Calculations on the (110) surface of Pd2AuZn in Fm-3m (11.0 Å film) with DFT-HSE06 yield a WF of 4.78 eV.
Calculations on RbLiPdF₆ in P312, no. 149 with PET-MAD-S 1.6 (machine-learned potential) (remark: without LO-TO splitting) yield a maximum zone-center phonon frequency (no LO-TO splitting) of 603 cm^-1.